Calculated properties

Calculations on an O atom (bonded to 5 Zn at 2.00 to 2.19 Å) in amorphous In-Zn mixed oxide with a molar In-to-Zn ratio of 1:3 (non-defective cell, melt-quench realization 7) with r2SCAN meta-GGA (remark: such values missed their lab check; a learned potential made the glass) yield a quadrupole coupling C_Q of ¹⁷O of 1.57 MHz and a field-gradient asymmetry η of 0.84. Calculations on V_Ga near the interface of Si3N4 on polar Al0.25Ga0.75N surfaces (5.8 Å into the Al0.25Ga0.75N from interface 1, the metal face, (0001), of Al0.25Ga0.75N against Si3N4, site bonded to 4 N) with HSE06 hybrid DFT (remark: one site in one model) yield a net spin moment (charge state 0) of 3 μB, a shortest distance across the vacancy, N-N (charge state 0) of 3.43 Å and a largest Hirshfeld spin of one atom, on N (charge state 0) of 0.73 μB. Calculations on the reaction Sc(Me-amd)Cp2* → Sc(cyclo[CCHCHCHCH])(Me-amd)(Cp)* + H* on Al/Sc-terminated Al3Sc(111) precovered with 2.5 CH3CH(CH2)CH3 per nm² (2.03 nm² cell, Me-amd: N,N'-dimethylacetamidinate) with harmonic transition-state theory on RPBE//rev-vdW-DF2 (remark: any barrier to entering the layer is left out; may be too fast, as any rise to the separated fragments isn't counted) yield a log10 of the reaction probability per collision from the gas (300 °C, if the layer doesn't block it) of -29.0. Calculations on Os_Hf in monoclinic HfO2 (P21/c, No. 14) (charge +2, spin 1, about C1 symmetry, nucleus: O with 1 Os at 1.97 Å and 2 Hf at 2.12 Å, 1.97 Å from the atom with the most spin) with r2SCAN on HSE06 geometries yield a quadrupole coupling eQVzz/h of ¹⁷O of -5.47 MHz and a net spin on the atom (in its Voronoi cell) of 0.061 electrons. Calculations on an O atom (bonded to 4 In; 2.87 Å from the defect) at an O vacancy (charge +2; the missing O was bonded to 3 In; nearest metals In at 2.3 Å, In at 2.7 Å, In at 2.8 Å, Zn at 2.9 Å and Zn at 3.0 Å) in amorphous In-Zn mixed oxide with a molar In-to-Zn ratio of 2:1 with r2SCAN meta-GGA (remark: not checked against measurements; a learned potential made the glass; includes a lasting rearrangement of the glass; without the cell's charged background, about 0.2 eV higher per unit of positive charge; with the core hole its sign may differ) yield an initial-state O 1s binding-energy shift (relative to its element's mean in the defect-free film) of -0.10 eV and an initial-state O 1s binding-energy shift (relative to the same atom without the defect) of 0.43 eV. With BEEF-vdW on rev-vdW-DF2 geometries, we obtain for an ordered monolayer of the alcohol C8H18O (R-OH → RO* + ½ H2, R = octyl) on clean Cu(100) (remark: not checked against measurements; a small difference, which magnifies errors) a reaction energy per added molecule (on going from 3.94 to 4.51 per nm², negative if favourable) of -0.5 eV and a reaction energy per added molecule (on going from 4.51 to 5.26 per nm², negative if favourable) of 0.6 eV. With r2SCAN+rVV10, we obtain for the reaction Ba* + F* + Ga(NMe2)3(g) → Ba(NMe2)* + GaF(NMe2)2(g) at a top Ba atom (originally bonded to 7 F) on BaF2(111) surface (1.48 nm^2 surface supercell) (remark: not checked against measurements) a reaction energy of the ligand's uptake of 1.49 eV. With binary-encounter-Bethe (BEB) theory on G0W0 levels//ωB97X-D3(BJ), we obtain for gaseous SnCl2(OH) (name: dichloro(hydroxo)tin) (remark: not checked against measurements) an electron-impact ionization rate coefficient (Maxwellian electrons, kT = 2 eV) of 2.6e-16 m³/s, an electron-impact ionization rate coefficient (Maxwellian electrons, kT = 3 eV) of 2.4e-15 m³/s, an electron-impact ionization rate coefficient (Maxwellian electrons, kT = 5 eV) of 1.7e-14 m³/s and an electron-impact ionization rate coefficient (Maxwellian electrons, kT = 10 eV) of 8.8e-14 m³/s.